Calculated properties

With PBEsol, we obtain for K₄Li₃AgSe₄ (I4̄2m) an average volume per atom of 24.2 Å3/atom.
With PET-OMat-S (machine-learned potential), we obtain for Pb_Sb (4-fold site) in LaCu₂Sb₂ (Cmme) (1 in 12) a substitution energy of 0.30 eV.
Calculations on LuGaB2O6 (R-3) with PBEsol yield a formation enthalpy of -2.66 eV per atom.
Calculations on Fr2Na3Br5 (C2/m) with PBEsol yield a Debye temperature derived from elastic moduli of 131.9 K.
Calculations on Zr_Ti× in Zr₂TiAl₃ (P6₃/mmc) (36-atom cell) with r2SCAN+SOC yield a density of states N(E) averaged over approximately EF ± 0.4 eV of 0.846 states/eV per atom.
Calculations on the Zr₅Te₄(101) surface (I4/m) (10.8 Å film) with r²SCAN yield an E_surf of 1.21 J/m^2.
With r2SCAN+SOC, we obtain for BaAg₂In₂ (P4/nmm) (remark: doubtful: it includes the strain energy of another functional's geometry) a formation enthalpy of -0.36 eV per atom.
Calculations on SrAg₂SnS₃Se (P1) with HSE06 yield a calculated widest DOS gap near the Fermi level EF of 1.064 eV and a calculated occupied-unoccupied gap of 1.064 eV.
Calculations on a slab cut parallel to the (112̄0) plane of hafnium(III) nitride (about 8 Å thick, with Ti for the outermost Hf) with HSE12 yield a density of states N(E) averaged over approximately EF ± 0.2 eV of 0.221 states/eV per atom.
With vdW-DF3-opt1, we obtain for SrPtH₄ (Immm) a formation enthalpy of -0.59 eV per atom.
Calculations on HfTaS₂Te₂ (P3m1) with r2SCAN+rVV10 yield a density of states N(E) averaged over approximately EF ± 0.4 eV of 0.428 states/eV per atom.
With r2SCAN+rVV10, we obtain for Vac_K× in KVCl₆ (F4̄3m) (32-atom cell, from the pure elements) a formation enthalpy of 5.55 eV.
With WC, we obtain for the (010) surface of Mg8Au3Bi2 (Cmmm) (14.6 Å film) a work function of 4.12 eV.
With r²SCAN, we obtain for V_Pt× (next to 3 Ni, 5 Pd and 4 Pt) in Pt₄Pd₃Ni (C2/m) (32-atom cell, from the pure elements) a formation enthalpy of 1.23 eV.
With optPBE-vdW, we obtain for Ni_Cr in Ta₃Nb₂CrC₆ (P3m1) (1 in 4) (remark: doubtful) a cell spin magnetic moment of 6.299 μ_B.
Calculations on the (001) surface of VCr2 (I4/mmm) (8.6 Å film) with PBEsol yield a work function of 3.77 eV.
Calculations on Ag₂Cu₃ (Fmmm) with EAM (force field) yield an average volume per atom of 14.4 Å3/atom.
With SCAN+rVV10, we obtain for CuAgBiF₈ (Cm) a total magnetic moment per atom of 0.10 μ_B/atom.
Calculations on Ba₅Sr₂Ca₅ (C2/m) with HSE06 yield a density of states N(E) averaged over approximately EF ± 0.4 eV of 1.238 states/eV per atom.
With LDA, we obtain for Y_Zr (11-fold site) in Zr₆Bi₂As (P31m) (1 in 18) (remark: doubtful: it includes the strain energy of another functional's geometry) a substitution energy of -0.51 eV.
With r²SCAN, we obtain for La₃Ag₅Zn₆ (C2/m) a lattice parameter a of 14.21 Å, a b-axis length of 9.463 Å and a unit-cell parameter c of 4.505 Å.
With r2SCAN+SOC, we obtain for the TaVMo(100) surface (P4/nmm) (4.7 Å film) a density of states N(E) averaged over approximately EF ± 0.2 eV of 0.971 states/eV per atom.
With r²SCAN, we obtain for the TiMnSb(100) surface (P4/nmm) (8.1 Å film) (remark: doubtful) a work function of 4.14 eV.
Calculations on the TiCoSn(010) surface (Pnma) (8.1 Å film) with PBEsol yield a density of states N(E) averaged over approximately EF ± 0.2 eV of 0.982 states/eV per atom.